With r2SCAN, we obtain for CuAl2Cl8 in P21/c a density of 2.19 g/cm³, an energy above competing phases of 13 meV/atom and a cohesive energy of 3.44 eV/atom.

Calculations on Sr6MgPdHg2 in Immm with r2SCAN yield a density of 4.86 g/cm³, an energy above competing phases of 63 meV/atom, a cohesive energy of 2.10 eV/atom and a states at Fermi level of 0.74 per eV per atom.

With r2SCAN+U fit to orders, we obtain for Cs2FeO(PO4) in #9 (transition: Néel) a mean-field Néel temperature by the fit to orders of 798 K, a Curie-Weiss temperature by the fit to orders of -836 K, a magnon bandwidth by the fit to orders of 80 meV and a magnon speed by the fit to orders of 36.8 km/s.

Calculations on K2Lu2MnO5 in #156 with r2SCAN yield a density of 6.34 g/cm³, an energy above competing phases of 5 meV/atom and a cohesive energy of 5.57 eV/atom.

Calculations on GdZnBr4Cl in #85 with r2SCAN yield a density of 4.44 g/cm³, an energy above competing phases of 44 meV/atom and a cohesive energy of 3.44 eV/atom.

Calculations on CsKCa2F6 in #44 with r2SCAN0 yield a volume of 17.5 Å³/atom.

Calculations on AgMnCl3 in #161 with r2SCAN+rVV10 yield a volume of 21.6 Å³/atom.

Calculations on NaCo3CrS5 in #8 with r2SCAN yield a calculated least direct gap of 0.88 eV.

Calculations on MnFeBO4 in #62 with r2SCAN yield a density of 4.67 g/cm³, an energy above competing phases of 36 meV/atom and a cohesive energy of 5.71 eV/atom.

Calculations on lithium hexafluorotantalate in #84 with r2SCAN yield a formation energy of -3.44 eV/atom.

With r2SCAN+rVV10, we obtain for PbBiTh4N4 in #164 a density of 10.22 g/cm³, an energy above competing phases of 78 meV/atom, a cohesive energy of 6.61 eV/atom and a states at Fermi level of 0.25 per eV per atom.

With r2SCAN, we obtain for Eu2ZnH4Cl2 in #5 a calculated band gap of 1.16 eV.